DFT results

At the r2SCAN+rVV10 level, Ca3SnTe4 (calcium tin telluride) (R-3m) (elements: Ca and Sn) shows a formation energy E_f of the most favorable Ca–Sn swap defect of -0.12 eV.